{"compound": "(112̄0)-oriented Be₂Hf surface", "space_group": "No. 191", "system": "11.3 Å film", "method": "optB86b-vdW", "calculated band gap [eV]": 0.00}
{"compound": "Mg₂Sc₃Cu", "space_group": "No. 123", "method": "r2SCAN", "density of states within about 0.4 eV of the Fermi level [states/eV per atom]": 0.851}
{"compound": "beta-lead dioxide", "system": "Nb_Pb, 1 in 8", "experiment": "undoped PbO2 (β, P42/mnm): optical gap = 1.7 eV", "method": "HSE06", "calculated widest gap near the Fermi level [eV]": 0.480, "calculated gap between filled and empty levels [eV]": 0.000}
{"compound": "Fe₂Pt₄Ni₃", "space_group": "No. 12", "method": "r2SCAN", "density of states within about 0.4 eV of the Fermi level [states/eV per atom]": 0.762, "spin polarisation near the Fermi level [%]": -59.73, "largest spin moment on one atom [μB]": 3.373}
{"compound": "CdInSbSe", "space_group": "No. 160", "system": "Ga_Cd, 1 in 7", "method": "PBEsol", "remark": "doubtful", "substitution energy [eV]": 0.72}
{"compound": "ScCrS₃", "space_group": "No. 148", "method": "DD-r2SCANH", "calculated widest gap near the Fermi level [eV]": 1.601, "calculated gap between filled and empty levels [eV]": 1.601, "largest spin moment on one atom [μB]": 2.918}
{"compound": "LaCu₂Zn₁₀", "space_group": "No. 2", "system": "Oᵢ⁰, 26-atom cell, from the pure elements", "method": "PBEsol", "formation energy [eV]": -2.33}
{"compound": "(101)-oriented TlSe-type thallium indium ditelluride surface", "system": "10.8 Å film", "method": "LDA", "remark": "doubtful: it includes the strain energy of another functional's geometry", "surface energy [J/m2]": 0.48}
{"compound": "BaAlSnH", "space_group": "No. 156", "method": "HISS", "calculated smallest direct gap [eV]": 1.765}
{"compound": "(010)-oriented RbGeF₂Cl surface", "space_group": "No. 11", "system": "9.0 Å film", "method": "SG4", "remark": "doubtful: it includes the strain energy of another functional's geometry", "surface energy [J/m2]": 0.10}
{"compound": "(110)-oriented TaMo surface", "space_group": "No. 139", "system": "11.2 Å film", "method": "r2SCAN+SOC", "work function [eV]": 4.00}
{"compound": "ordered In₀.₄Ga₀.₄Al₀.₂N", "space_group": "No. 119", "system": "Hᵢ⁰, 50-atom cell", "method": "r2SCAN", "largest shift of a host atom [Å]": 0.206}
{"compound": "TiPd₉Te₂", "space_group": "No. 123", "system": "V_Te⁰, 24-atom cell, from the pure elements", "method": "r2SCAN", "formation energy [eV]": 1.60}
{"compound": "Ti₂Ge", "system": "(101̄0)-oriented film, about 12 Å thick, with W for the outermost Ti", "method": "PBEsol", "work function [eV]": 4.63}
{"compound": "MoTlOCl₄", "space_group": "No. 5", "method": "rVV10", "magnetic moment [μB/atom]": 0.14}
{"compound": "Hf3Ti3GeSi2", "space_group": "P-62m", "method": "PBEsol", "volume [Å³/atom]": 16.9}